r2SCAN+U predicts that CoPt2O6 in P42/mnm has a total magnetic moment per atom of 0.55 Bohr magnetons per atom.

r2SCAN predicts that tetragonal V$_2$ReO$_6$ in P4$_2$/mnm, #136 has a heat of formation of -2.30 eV per atom.

r2SCAN gives TiCuZn2 in Fm-3m a total magnetic moment per atom of 0.00 Bohr magnetons per atom.

r2SCAN+rVV10 gives tetragonal SrPd$_2$Zn$_2$ in I4/mmm, #139 a density ρ of 7.45 g/cm3, an energy of cohesion of 3.41 eV per atom and an electronic DOS g(E$_F$) of 0.304 per eV per atom.

r2SCAN gives LiGaGe in F-43m a total magnetic moment per atom of 0.00 Bohr magnetons per atom.

PBE gives orthorhombic Te in Cmcm, #63 a density ρ of 5.50 g/cm3, an energy of cohesion of 2.31 eV per atom and an electronic DOS g(E$_F$) of 0.46 per eV per atom. Measurements on Te (P3121) find a cohesive energy of 2 eV per atom (0 K). Measurements on Te (rhombic) find a density of 6.24 g/cm³ (293 K).

r2SCAN gives tetragonal YCoGa$_3$Ge in I4mm, #107 a calculated electronic band gap of 0.00 eV.

r2SCAN predicts that hexagonal ordered Zr$_{2.25}$Ti$_{0.75}$Al in P$\bar{6}$m2, #187 has a density ρ of 5.59 g/cm3, an E$_{compound}$ − E$_{competing}$ phases of 34 meV atom⁻¹, an energy of cohesion of 5.25 eV per atom and an electronic DOS g(E$_F$) of 0.55 per eV per atom.

r2SCAN predicts that monoclinic Na$_3$ScO$_3$ in C2/m, #12 has a density ρ of 2.58 g/cm3 and an energy of cohesion of 4.47 eV per atom.

r2SCAN+rVV10 predicts that tetragonal SiCCl$_2$F$_6$ in P$\bar{4}$2m, #111 has a volume per atom of 17.7 Å^3/atom.

r2SCAN predicts that cubic LuPt in Fm$\bar{3}$m, #225 has a total magnetic moment per atom of 0.00 Bohr magnetons per atom.

r2SCAN predicts that cubic Rb$_2$Pb$_2$Te$_3$ in I2$_1$3, #199 has a heat of formation of -0.75 eV per atom.